4H-SiC (P63mc), Be on Si's site next to Cl on C's site, 4H polytype, charge 0, spin 1/2, on the hexagonal site of C and the quasi-cubic site of Si, about C1 symmetry, nucleus: Si with 4 C at 1.88 to 1.89 Å and 1 Si at 2.63 Å, 2.63 Å from the atom with the most spin by PBEsol on HSE06 geometries (remark: rough, as it's sensitive to the k-mesh; the isotropic part lacks core polarization) => ²⁹Si isotropic hf coupling (A_xx + A_yy + A_zz)/3 -44.0 MHz, ²⁹Si anisotropic HFCC A_aniso (A∥ = A_iso + 2A_aniso) -1.52 MHz
aqueous [Sn(NH3)(H2O)4]²⁺, roughly square pyramidal, singlet by B3LYP-D4/C-PCM with no outer waters => length of the Sn–ammine bond 2.301 angstrom, shortest Sn–OH2 bond length 2.450 angstrom, longest Sn–OH2 bond length 2.607 angstrom
α-cristobalite SiO2(101) with 2.4 OSiMe3 and 2.4 OH per nm², C atom (in a molecule with no bond to the surface; bonded to H, C and N; one of 2 alike) of intact adsorbed 1,3-dimethylimidazol-2-ylidene, coverage 0.61 per nm² by r2SCAN ΔSCF on r2SCAN+rVV10 geometries (remark: not checked against measurements; one of several forms of this termination) => core-level C 1s binding-energy shift (relative to C bonded to H, C and N in gaseous IMe) 0.09 eV, initial-state part of the C 1s shift (relative to C bonded to H, C and N in gaseous IMe) 0.88 eV, final-state (screening) part of the C 1s shift (relative to C bonded to H, C and N in gaseous IMe) -0.79 eV
Ni3Si (Pm-3m), dissolved Ta, rich limits set by the pure elements or spontaneous vacancies, ignoring other compounds by r²SCAN (remark: this method missed its lab check; this route is in doubt) => activation energy for Ni-vacancy-mediated diffusion at equilibrium under Ni-rich conditions, referenced to the most stable site 4.40 eV, equilibrium activation energy for diffusion by the Ni vacancy mechanism, relative to its most stable site (Si-rich limit) 1.76 eV
reaction Sc(Me-amd)Cp2(g) + 1/2 Si2Cl6(g) → ScSi(s) + 2 CpH(g) + 2 C2H2(g) + N2(g) + 3 HCl(g), Me-amd: N,N'-dimethylacetamidinate by ωB97M-V with measured sublimation enthalpies and rev-vdW-DF2's formation energy of the solid (remark: this method missed its lab check) => change in enthalpy on reaction, ΔH, at 298 K 9.66 eV
cobalt diffusion along the (11-24)[1-100] symmetric tilt grain boundary in hexagonal close-packed ruthenium by r²SCAN (remark: this method missed its lab check) => E_seg relative to the most stable bulk Ru site (negative = bound) -0.41 eV
a shorted capacitor of polar (Pca21) Hf0.5Zr0.5O2 (001) between O-ended RuO2(100) electrodes, 8 cation planes thick, ordered alloy, rutile RuO2 strained to fit the film, abrupt single-domain model, polarization counted from cubic fluorite, with 1/2 N added for each outermost cation at its top interface by LDA on r2SCAN+rVV10 geometries (remark: not checked against measurements; sensitive to spin; such voltages were far off in lab checks, mostly with the wrong sign) => built-in voltage V_bi (top minus bottom electron barrier, D = 0) 0.60 V
C (Fd-3m), Sc on C's site, charge 0, spin 1/2, about Cs symmetry by HSE06 => total net spin on carbon atoms 0.89 electrons, total net spin on scandium atoms 0.11 electrons
2×1-reconstructed (100) face of germanium with each row consisting of identically oriented SH–Ge–Ge–H dimers, band of the bend of SH bonded to Ge (the lower in wavenumber of 2 such; one mode per cell) at the reacting site before the step S-H* + HfCl4 → S-HfCl3* + HCl, 1.3 nm² cell by PBEsol (remark: not checked against measurements) => IR band intensity per simulation cell (electric field along the surface normal) 0.0 km/mol
dissociation of TaI2* into TaI* and I* on the Al-terminated Al3Ta(110) surface precovered with 17.2 Al atoms/nm², 1.4 nm² cell by rev-vdW-DF2 (remark: this method missed its lab check on clean surfaces' barriers; the surface itself rearranges; an adsorbed state may be short-lived; the top lies below the separated reactants or products) => activation barrier relative to the adsorbed reactant 0.26 eV
bilayer of boron phosphide on WSSe (S-W-Se from the bottom) sliding from AbA Ba to AbA Cb stacking, sites lettered from the bottom, anions in capitals, strained to a common lattice by LDA (remark: not checked against measurements; the LDA lacks long-range dispersion) => interlayer binding energy (in AbA Cb stacking) 12.99 meV/Å²
a single Al adatom on Mo(211) by RPBE (remark: the same calculation in r2SCAN+rVV10 missed its lab check on metal adatoms) => adatom adsorption energy, E_ads = E(slab+atom) − E(slab) − E(atom) -4.106 eV
Ti(CH3)Cl3* → Ti(CH2)Cl3* + H* on Al3Ti(110), Al-terminated, 3.6 CH3CH(CH2)CH3 nm⁻² precoverage, 1.4 nm² cell by harmonic transition-state theory on optB88-vdW//rev-vdW-DF2 (remark: the same calculation in rev-vdW-DF2 missed its lab check on clean surfaces' barriers; a lower path may have been missed; may be too fast, as any rise to the separated fragments isn't counted) => log10 k_fwd (s⁻¹) at 200 °C -2.2, log10 k_fwd (s⁻¹) at 300 °C 0.3, log10 k_fwd (s⁻¹) at 400 °C 2.1, base-10 logarithm of the reaction probability per incident gas molecule at 300 °C, if not blocked by the layer -9.6
Ta(110) (clean surface), C atom (in C8H13Pt; bonded to H, 2 C and Pt, and to Ta of the surface) of reacted Pt(MeCp)Me3 (split into C8H13Pt (on Ta) and CH3 (on Ta)), coverage 0.81 per nm² by r2SCAN on r2SCAN+rVV10 geometries (remark: other products may be lower) => Bader atomic charge q(C) in the electronic ground state -0.11 e, net Bader charge of the core-ionized carbon atom, core-hole charge included -1.10 e, adsorbate Bader electron gain in the core-hole state (overstates charge transfer) 0.75
initially bare rutile TiO2(110), after replacing 2.6 O per nm² by S, reaction O(surface) + 1/2 S2(g) → S(surface) + 1/2 O2(g), 1.15 nm² cell by rev-vdW-DF2//r2SCAN+rVV10 (remark: not checked against measurements; sensitive to the slab's thickness) => mean energy of reaction for building up this coverage from zero 2.27 eV
an extra O atom in amorphous Ti38B25N37, mean over cells, at the highest saddle of the easiest endless path by r²SCAN (remark: a learned potential made the glass) => shortest O–host distance 1.57 angstrom, number of nearest neighbours of O 3.7